First-principles data

According to DFT (PBEsol), Zn5Cu4 in I4/mmm, No. 139 (pressure: 8 GPa) has an electronic density of states near the Fermi level (within about 0.2 eV) of 0.213 states/eV per atom.